DFT results

Task: estimate the r2SCAN meta-GGA result for H segregated at the Σ9 (114)[1-10] symmetric tilt grain boundary in fcc Rh (one solute per 1.23 nm² of boundary area) (remark: not checked against measurements; the host has moments that may be an artifact; the fracture surfaces are metastable).
Answer: free-surface segregation energy from an interstitial site in bulk Rh (negative if bound) (solute at its most stable site on either fracture surface) -0.94 eV

Q: What does rev-vdW-DF2 give for SiClF2 adsorbed on Si-terminated IrSi(011) (axes b < a < c) (remark: this method missed its lab check; some starts fell apart, so it may be short-lived)?
A: The formation energy (against HF(g), SiH4(g), HCl(g) and H2(g)) is -4.76 eV.

Task: estimate the CCSD(T)//ωB97X-D3(BJ) result for the gas-phase abstraction SiH3N(CH3)2 + CH3 → SiH3N(CH2)(CH3) + CH4.
Answer: reaction enthalpy at 298 K -52.7 kJ/mol

Task: estimate the r2SCAN meta-GGA result for Sm-doped monoclinic ZrO2 (P21/c) with Sm on 6.25% of cation sites and charge-compensating vacancies on 1.56% of O sites (unstressed, disorder represented by a single Zr30Sm2O63 quasirandom cell) (remark: not checked against measurements).
Answer: mean optical permittivity 4.77

Task: estimate the r2SCAN+rVV10 result for the etch step (*Si)2(*SiCl)Si• + HF(g) → (*Si)2(*SiCl)SiF + H(g) (the dangling bond taking F from HF) on Cl-terminated Si(100)-(2×1) (one Cl per dimer atom) (simulation box with 1.18 nm² in-plane area).
Answer: length of the new Si-F bond in the product 1.60 Å

Task: estimate the rev-vdW-DF2 result for HCl surface species on a CoSi2(111) slab with silicon termination (remark: this method missed its lab check on binding energies).
Answer: harmonic free energy of adsorption at 10 Pa (200 °C) 0.73 eV, harmonic free energy of adsorption at 10 Pa (300 °C) 0.93 eV and harmonic free energy of adsorption at 10 Pa (400 °C) 1.12 eV

Task: estimate the r2SCAN meta-GGA result for an In atom (bonded to 5 O; 3.89 Å from the defect) at an O vacancy holding two H (charge 0; as two H on metals; the missing O was bonded to 2 In, 1 Ga and 1 Zn; nearest metals In at 1.6 Å, Ga at 1.8 Å, Zn at 2.7 Å, In at 3.3 Å and Ga at 3.8 Å) in amorphous In-Ga-Zn oxide (In:Ga:Zn = 1:3:2) (remark: not checked against measurements; a learned potential made the glass; the structure isn't a minimum in HSE06; includes a lasting rearrangement of the glass; with the core hole its sign may differ).
Answer: initial-state In 1s binding-energy shift (relative to its element's mean in the defect-free film) 0.01 eV and initial-state In 1s binding-energy shift (relative to the same atom without the defect) -0.07 eV

Task: estimate the HSE06 hybrid DFT result for a P interstitial defect in tetragonal magnesium fluoride (chemical potentials referenced to the elemental phases) (remark: a lower state may be missing; an unsure finite-size correction; not checked against measurements).
Answer: formation energy with Fermi level at valence band top (charge +5) -12.27 eV

Q: What does r2SCAN meta-GGA give for an O atom (bonded to 2 Ga and 1 Zn; to 3 Ga and 1 Zn without the defect; 2.65 Å from the defect) at an O vacancy (charge 0; the missing O was bonded to 1 In, 2 Ga and 1 Zn; nearest metals Ga at 1.6 Å, In at 1.7 Å, Ga at 2.1 Å, Zn at 2.5 Å and Zn at 3.6 Å) in amorphous InGaZnO_x (In/Ga/Zn molar ratio 1/2/1) (remark: not checked against measurements; a learned potential made the glass; with the core hole its sign may differ)?
A: The initial-state O 1s binding-energy shift (relative to its element's mean in the defect-free film) is -0.01 eV and the initial-state O 1s binding-energy shift (relative to the same atom without the defect) is 0.22 eV.

Q: What does RPBE give for Ti-vacancy-assisted migration of Ti-site Sn in α-titanium (path: the lowest for long-range travel within one plane) (remark: a rival form or path lies close; the same calculation in PBEsol missed its lab check)?
A: The migration volume (positive if pressure raises the barrier) is -1.4 Å³, the slope of the migration barrier with tensile biaxial strain in the (001) plane is 7 meV/%, the slope of the migration barrier with tensile strain under uniaxial stress along [100] (minimum over orientations) is -37 meV/% and the slope of the migration barrier with tensile strain under uniaxial stress along [100] (maximum over orientations) is 69 meV/%.

Task: estimate the ωB97M-V without VV10//ωB97X-D3(BJ) result for gaseous SiCpH3 (name: (cyclopentadienyl)silane).
Answer: dipole moment 0.36 D

Task: estimate the LAK on r2SCAN geometries result for an O atom (bonded to 3 In and 1 Zn; 3.32 Å from the defect) at an O vacancy (charge +2; the missing O was bonded to 2 In and 1 Zn; nearest metals Zn at 2.1 Å, In at 2.4 Å, In at 2.4 Å, Zn at 3.0 Å and In at 3.3 Å) in amorphous In-Ga-Zn oxide (In:Ga:Zn = 5:1:6) (remark: such values missed their lab check; a learned potential made the glass; includes a lasting rearrangement of the glass).
Answer: quadrupole coupling C_Q of ¹⁷O 1.83 MHz

Q: What does CCSD(T)//ωB97X-D3(BJ) give for gaseous SeEt2 (name: diethylselenium) (remark: not checked against measurements)?
A: The adiabatic ionization energy is 8.08 eV.

Q: What does HSE06 on r2SCAN+rVV10 geometries give for Sn-doped tetragonal HfO2 (P42/nmc) with 6.25% of the cation sites substituted (unstressed, disorder represented by a single Hf30Sn2O64 quasirandom cell) (remark: not checked against measurements)?
A: The highest filled level relative to the polar Pca21 phase's (aligned at the anions) is -0.09 eV and the lowest empty level relative to the polar Pca21 phase's (aligned at the anions) is 0.23 eV.

Task: estimate the scalar-relativistic r2SCAN result for the Cl + Ta system (two neutral atoms in free space) (lowest state found, V(r)/(Z_1Z_2e²/4πε_0r)) (remark: not checked against measurements; lacks spin-orbit coupling, which matters here).
Answer: screening function (1.6 Å apart) 0.000454, screening function (1.8 Å apart) -0.000138 and screening function (2 Å apart) -0.000429

Task: estimate the PBEsol on r2SCAN geometries result for a neutral Ti vacancy in RuTi (Pm-3m) (remark: not checked against measurements).
Answer: formation energy (against bulk Ti) 3.66 eV

Q: What does B3LYP-D4/C-PCM give for the third transition state in the aqueous cleavage of the Si-N bond of Si(NH2)3-N(SiH3)2 (a cluster model of silicon nitride) by NH3 (3 further explicit waters, etchant at 1 mol/L, associative path; at this point: Si-N breaks and H transfer)?
A: The Si-N distance (bond to the leaving group) is 2.676 Å and the magnitude of the imaginary frequency is 128 cm-1.

Task: estimate the ωB97M-V//ωB97X-D3(BJ) result for the gas-phase dissociation SiMe2(OSiH3)⁻ → SiMe(OSiH3) + CH3⁻ (remark: not checked against measurements).
Answer: dissociation energy at 0 K 3.40 eV

Q: What does LAK on r2SCAN geometries give for an O atom (neighbours Ga at 1.86 Å (which has 4 O), Zn at 1.91 Å (4 O), Zn at 2.10 Å (5 O), Ga at 2.29 Å (5 O); 2.37 Å from the defect) at an O vacancy (charge +2; the missing O was bonded to 2 In, 1 Ga and 1 Zn; nearest metals Ga at 2.2 Å, Zn at 2.4 Å, In at 2.4 Å, In at 3.0 Å and Zn at 3.4 Å) in InGaZnO4 in the amorphous phase (remark: such values missed their lab check; a learned potential made the glass)?
A: The quadrupole coupling C_Q of ¹⁷O is -3.06 MHz and the field-gradient asymmetry η is 0.46.

Q: What does RPBE give for an Ag(111) substrate with a pseudomorphic Co coating (remark: the same calculation in r2SCAN+rVV10 missed its lab check on wetting)?
A: The energy per atom to add monolayer 1 from the unstrained bulk metal (negative if it wets) is 1.48 eV, the energy per atom to add monolayer 2 from the unstrained bulk metal is 0.08 eV, the energy per atom to add monolayer 3 from the unstrained bulk metal is 0.48 eV, the change in surface energy from the first monolayer, against the bulk metal is 3.09 J/m², the binding energy per atom of the first monolayer against free atoms (positive if bound) is 2.87 eV and the energy per atom to bury the first monolayer under the substrate's top layer is -0.43 eV.

Task: estimate the r2SCAN-D4//ωB97X-D3(BJ) result for gaseous MgF2 (name: magnesium difluoride) (remark: this method's mean absolute error is over its lab check's limit).
Answer: vertical ionization energy 12.45 eV

Q: What does RPBE give for a single Hf adatom on clean TiN(100) (remark: the same calculation in r2SCAN+rVV10 missed its lab check on metal adatoms; the program warned about an electronic state)?
A: The adsorption energy from the free atom (negative if bound) is -3.008 eV.

Q: What does ωB97X-D3(BJ) give for gaseous Zn(NHMe)⁺ (singlet, cation of: (methylamido)zinc) (remark: a ground state's spin is unsure; the ion is at best metastable)?
A: The Zn-N distance is 1.884 Å.

Q: What does PBE0-D3(BJ) give for gaseous cyclo[CH2CH2CH2CH2CH2CH2CH2CH2]?
A: The dipole moment is 0.04 D, the HOMO energy is -8.03 eV, the calculated HOMO-LUMO gap is 7.88 eV, the zero-point energy is 599.9 kJ/mol and the standard entropy at 298 K is 359 J/(mol K).

Task: estimate the r2SCAN meta-GGA result for NiSi (Pnma) (MnP-type structure, axes b < a < c, in tension along [001], other stresses relaxed).
Answer: transverse strain (perpendicular to the load and to [100], at 14% tensile strain) -10.1 %, transverse strain (perpendicular to the load and to [100], at 15% tensile strain) -10.1 %, transverse strain (perpendicular to the load and to [100], at 15.3% tensile strain) -10.1 %, transverse strain (perpendicular to the load and to [100], at 15.6% tensile strain) -10.1 %, transverse strain (perpendicular to the load and to [100], at 16.2% tensile strain) -9.6 % and transverse strain (perpendicular to the load and to [100], at 17.5% tensile strain) -5.1 %

Task: estimate the scalar-relativistic LDA result for the Fe + W system (two neutral atoms in free space) (energies in the center-of-mass system, collision at zero impact parameter, lowest state found) (remark: not checked against measurements).
Answer: distance of closest approach (at 300 eV) 0.838 Å, distance of closest approach (at 1000 eV) 0.636 Å and distance of closest approach (at 3000 eV) 0.4622 Å

Q: What does HSE06 (partly with r2SCAN force constants) + T-matrix and Boltzmann transport give for Mg on In's site in bixbyite In2O3 (Ia-3) (C2-symmetric In site, charge +1, no free-carrier scattering) (remark: the same calculation in r2SCAN missed its lab check on dopants that give free carriers; the defect's scattering is probably a little low)?
A: The threshold defect concentration (lowering the lattice thermal conductivity at 300 K by 10%) is 7.4e+19 cm⁻³.

Task: estimate the r2SCAN+rVV10 result for the reaction SiH4(g) → SiH3* + H* (dissociative adsorption; SiH3 goes to the Ge atom and H to the Si atom) at the two atoms of one dimer (bare Si and bare Ge) on clean Si0.75Ge0.25(001)-(2×1) surface of a layer commensurate with the silicon lattice (−1.0% in-plane strain) (slab model with a 2.36 nm² lateral cell) (remark: one random arrangement of the alloy).
Answer: zero-point correction to the activation barrier (from the adsorbed state) -0.02 eV, zero-point correction to the transition-state energy (relative to the separated reactants) 0.02 eV, zero-point correction to the adsorption energy before reaction 0.04 eV and zero-point correction to the reaction energy (from the separated reactants to the product) 0.05 eV

Task: estimate the r2SCAN meta-GGA result for zirconium solute at the Σ5 (210)[001] coincidence-site-lattice symmetric tilt boundary in bcc molybdenum (one solute per 0.89 nm² of boundary area) (remark: only its sign was checked against measurements).
Answer: Rice-Wang change in the work of separation per solute atom (negative if embrittling) (solute at its most stable site on either fracture surface) -0.54 eV and change in the work of separation per area (solute at its most stable site on either fracture surface) -0.10 J/m²

Task: estimate the r2SCAN-D4//ωB97X-D3(BJ) result for the gas-phase dissociative electron attachment e⁻ + ReO(NMe2) → ReO⁻ + NMe2 (remark: not checked against measurements).
Answer: thermochemical threshold energy at 0 K 2.50 eV

Task: estimate the r2SCAN meta-GGA result for Lu-doped wurtzite AlN with Lu on 25% of cation sites (unstressed, disorder represented by a single Al36Lu12N48 quasirandom cell) (remark: the same calculation in r2SCAN+rVV10 missed its lab check).
Answer: optical permittivity perpendicular to c 4.81 and optical permittivity along c 4.98

Task: estimate the DFT (PBEsol) result for A15 Nb3Os (Pm-3n, no. 223) (relaxed using the r2SCAN functional).
Answer: ballistic conductance per area (across the (001) plane) 0.649 ×10¹⁵ S/m², ballistic conductance per area (across the (110) plane) 0.699 ×10¹⁵ S/m² and ballistic conductance per area (across the (111) plane) 0.729 ×10¹⁵ S/m²